Within HSE06 hybrid DFT, a F-for-O substitution in α-quartz germanium dioxide [P3121] (net magnetization 1 μB (q = 0), 0 μB (q = -1), metastable geometry for q = 0) (remark: one charge is never the lowest (negative U); it has rearranged away from the named sites; one vibration describes it poorly; such barriers missed their lab check, and real ones can be far lower) is found to have an Eb,n (classical, CC diagram, q = 0 before capture) of 0.11 eV and a nonradiative electron capture barrier in the Marcus approximation, charge state 0 before capture of 0.03 eV.
Pt on Ti's site in rutile TiO2 [P42/mnm] (net spin 0 μB at charge 0 and 1 μB at charge -1) was studied in HSE06 hybrid DFT (remark: depends on the cell's size; from an extrapolated curve; such barriers missed their lab check, and real ones can be far lower), where its Eb,n (classical, CC diagram, q = 0 before capture) equals 0.00 eV and its nonradiative electron capture barrier in the Marcus approximation, charge state 0 before capture equals 0.01 eV.
A Tc-for-Zr substitution in monoclinic zirconia (total magnetic moment 2 μB for q = +1 and 3 μB for q = 0) was studied in DD-r2SCAN (remark: from an extrapolated curve; such barriers missed their lab check, and real ones can be far lower), where its Eb,n (classical, CC diagram, q = +1 before capture) equals 1.29 eV.
An Ag-for-Si substitution in zincblende silicon carbide (total magnetic moment 2 μB for q = +1 and 3 μB for q = 0) was studied in r2SCAN meta-GGA (remark: the carrier changes its orbital on the way; from an extrapolated curve; such barriers missed their lab check, and real ones can be far lower), where its classical hole capture barrier at charge 0 from the configuration coordinate diagram equals 0.00 eV.
A native O interstitial complexed with a W-for-In substitution in IGZO [P2/m] (cation-ordered model, 6-fold O-coordinated In site, mean neighbour distance 2.19 Å, spin moment 0 μB at charge +3 and 1 μB at charge +2, higher-energy local minimum at charge +3) was studied in HISS (remark: a lower electronic state was found; one charge is never the lowest (negative U); the carrier changes its orbital on the way; such barriers missed their lab check, and real ones can be far lower), where its classical hole capture barrier at charge +2 from the configuration coordinate diagram equals 0.22 eV.
Within DD-r2SCAN, a substitutional Sn impurity complexed with a substitutional Se impurity in silicon (total magnetic moment 1 μB for q = +1 and 0 μB for q = 0) (remark: from an extrapolated curve; such barriers missed their lab check, and real ones can be far lower) is found to have an Eb,n (classical, CC diagram, q = +1 before capture) of 1.42 eV.
Within DD-r2SCAN, a native As interstitial in gallium arsenide (net magnetization 0 μB (q = +1), 1 μB (q = 0), metastable geometry for q = 0) (remark: one vibration describes it poorly; such barriers missed their lab check, and real ones can be far lower) is found to have an Eb,n (classical, CC diagram, q = +1 before capture) of 0.14 eV.
An O-site vacancy complexed with a Ga-for-Zn substitution in zinc oxide (net magnetization 0 μB (q = +3), 1 μB (q = +2), metastable geometry for q = +2) was studied in HISS (remark: one charge is never the lowest (negative U); the pair isn't bound at some charges; from an extrapolated curve; such barriers missed their lab check, and real ones can be far lower), where its Eb,n (classical, CC diagram, q = +3 before capture) equals 0.00 eV, its nonradiative electron capture barrier in the Marcus approximation, charge state +3 before capture equals 0.01 eV and its Marcus barrier height for hole trapping at the defect with charge +2 equals 0.32 eV.
Within HISS, an In-site vacancy complexed with a Ga-for-In substitution in cubic indium oxide (at In sites with 6 O neighbors (average 2.19 Å) and 6 O neighbors (average 2.19 Å), spin moment 3 μB in the +2 charge state and 2 μB in the +1 charge state) (remark: the same atoms are lower as another defect; the host also self-traps holes; such barriers missed their lab check, and real ones can be far lower) is found to have a classical hole capture barrier at charge +1 from the configuration coordinate diagram of 0.00 eV and a Marcus barrier height for hole trapping at the defect with charge +1 of 0.00 eV.
Within HSE06 hybrid DFT, F at an interstitial site complexed with a Li-for-Ga substitution in gallium nitride (total magnetic moment 0 μB for q = +1 and 1 μB for q = 0) (remark: the same atoms are lower as another defect; the spin is unsure; may be a broken-symmetry spin state; the carrier changes its orbital on the way; from an extrapolated curve; such barriers missed their lab check, and real ones can be far lower) is found to have a classical hole capture barrier at charge 0 from the configuration coordinate diagram of 0.05 eV and a Marcus barrier height for hole trapping at the defect with charge 0 of 0.04 eV.
Within HISS, interstitial B in α-quartz SiO2 [P3221] (net spin 1 μB at charge +2 and 0 μB at charge +1, in a metastable form at charge +2) (remark: one charge is never the lowest (negative U); such barriers missed their lab check, and real ones can be far lower) is found to have a classical hole capture barrier at charge +1 from the configuration coordinate diagram of 0.01 eV and a Marcus barrier height for hole trapping at the defect with charge +1 of 0.02 eV.
Within r2SCAN meta-GGA, N at an interstitial site in HZO [Pc] (net magnetization 0 μB (q = +5), 1 μB (q = +4), metastable geometry for q = +4) (remark: a lower electronic state was found; one charge is never the lowest (negative U); an unsure charge correction; one vibration describes it poorly; one charge would lose its carrier to a band; a lower structure may be missing; from an extrapolated curve; such barriers missed their lab check, and real ones can be far lower) is found to have an Eb,n (classical, CC diagram, q = +5 before capture) of 0.00 eV.
Within DD-r2SCAN, C on O's site next to La on Hf's site in monoclinic HfO2 [P21/c] (on the O site with 3 Hf neighbours at a mean 2.08 Å, net spin 2 μB at charge +1 and 1 μB at charge 0, in a metastable form at charge 0) (remark: it has rearranged away from the named sites; one charge is never the lowest (negative U); such barriers missed their lab check, and real ones can be far lower) is found to have an Eb,n (classical, CC diagram, q = +1 before capture) of 1.37 eV and a nonradiative electron capture barrier in the Marcus approximation, charge state +1 before capture of 0.68 eV.